Calculated properties

Crystal  Symmetry  Theory  Result
GeBPO5  #14  r²SCAN+rVV10  formation energy from the elements -2.2 eV per atom
tungsten silicide W4Si3  #139  r2SCAN  ρ_calc 13.65 g/cm³; cohesive energy (E_coh) 6.60 eV per atom; total density of states (TDOS) at E_F 0.557 per eV per atom
neodymium palladium antimonide Nd2Pd3Sb4  #11  r²SCAN+rVV10  cell volume per atom 23 Å3/atom
YCoSn intermetallic  #129  r2SCAN  maximum atomic magnetic moment μ_max 1.61 μB; magnetic polarization J 0.00 T; absolute DOS spin polarization at E_F 0.00 %; energy change from FM to the most stable non-FM ordering -33 meV per magnetic atom